monoclinic TaNbCN (space group #8) / PET-OMAD-S (machine-learned potential) / isotropic shear modulus μ (Hill approximation): 165.3 GPa / Hill Young's modulus EH: 415.6 GPa / highest zone-center phonon frequency of the computed cell: 599.2 cm-1 / mixing energy relative to TaNbN2 and TaNbC2 in the Pmm2 structure: -46.88 meV per atom
PbSiO4 (space group Pmn21) / MACE-MPA-0 (machine-learned potential) / ΔHf: -1.69 eV per atom